Simulation summary

Within rVV10, antimonic oxide (Sb2O5) [C2/c, monoclinic] is found to have a ΔEf of -1.3 eV atom⁻¹. Experiment gives it a formation enthalpy of -232 kcal/mol (298 K).
sillenite-type Bi12GeO20 was studied in DFT-r2SCAN, where its ΔEf equals -1.4 eV atom⁻¹.
half-Heusler SnPtMn was studied in r2SCAN+D3 (remark: D3 may have made this false), where its ΔEf equals -0.5 eV atom⁻¹.
Within optB86b-vdW, tetragonal tricadmium diphosphide is found to have a ΔEf of 0.0 eV atom⁻¹. As measured, it has a formation enthalpy of -24 kcal/mol.